Compound & Space group & System & Method & Remark & Result \\
\hline
Ge2Sc2Te5 & P-3m1 & - & LDA & - & hole eff. mass (directional harmonic avg.) 0.778 m_e; isotropic shear modulus μ (Hill approximation) 24.97 GPa; modulus of elasticity (Hill average) 62.17 GPa; stiffness matrix element C11 88.90 GPa; stiffness matrix element C12 22.10 GPa \\
orthorhombic ordered W0.25Mo0.75S2 & Imm2, #44 & - & vdW-DF-cx & - & hole eff. mass (directional harmonic avg.) 0.671 m_e \\
Zn3S2Se & P3m1 & +4.5% biaxial strain in the (0001) plane & optB88-vdW & - & hole eff. mass (directional harmonic avg.) 0.359 m_e; strain energy E_s 32.27 meV atom⁻¹; mean in-plane stress σ_∥ (positive = tensile) 5.094 GPa \\
triclinic ordered Cd0.5Zn0.5PtF6 & P-1, #2 & -4.5% (001) biaxial strain, out-of-plane dimension fixed & PBE+rVV10L & doubtful & hole eff. mass (directional harmonic avg.) 3.201 m_e \\
orthorhombic Zr3GeO8 & Amm2, #38 & - & r²SCAN & doubtful & hole eff. mass (directional harmonic avg.) 1.843 m_e \\
rutile ZnF2 & P42/mnm, #136 & uniaxial ε_[100] = +1.6%, ε_⊥ = 0 & optB88-vdW & doubtful & hole eff. mass (directional harmonic avg.) 3.181 m_e \\
rhombohedral Zn5MgO6 & R3, #146 & - & PBEsol & - & hole eff. mass (directional harmonic avg.) 0.575 m_e \\
trigonal ordered MoS1.75Se0.25 & P3m1, #156 & -1.5% (0001) biaxial strain, out-of-plane dimension fixed & optB88-vdW & - & hole eff. mass (directional harmonic avg.) 1.085 m_e \\
cubic ScAuK2Cl6 & Fm-3m, #225 & - & PBE & - & hole eff. mass (directional harmonic avg.) 0.835 m_e \\
trigonal ordered Mg2Sn0.5Si0.5O4 & P3m1, #156 & +1.5% uniaxial deformation along [0001] & PBEsol & - & hole eff. mass (directional harmonic avg.) 3.570 m_e; strain energy E_s 2.016 meV atom⁻¹; tension-positive uniaxial stress 4.057 GPa \\
rhombohedral GaInO3 & R3c, #161 & +1.5% (11-20) biaxial strain & PBE & doubtful & hole eff. mass (directional harmonic avg.) 1.545 m_e \\
rhombohedral Ag6SiMoO8 & R3, #146 & - & PBE & doubtful & hole eff. mass (directional harmonic avg.) 3.863 m_e \\